DFT results

A gallium–nitrogen divacancy in wurtzite gallium nitride (P6₃mc, hexagonal) (charge +3, spin 3/2, about Cs symmetry, nucleus: Ga with 4 N at 1.93 to 1.95 Å, 1.94 Å from the atom with the most spin, mean of 2 alike) was studied in r2SCAN on HSE06 geometries (remark: a state with opposed spins is lower; the ground state is unsure; the isotropic part lacks core polarization; in a test radical the isotropic part was over 25% off the all-electron value), where its isotropic hyperfine parameter a(⁶⁹Ga) equals -34.8 MHz and its b(⁶⁹Ga) (axial hf term, A∥ = a + 2b) equals -0.29 MHz.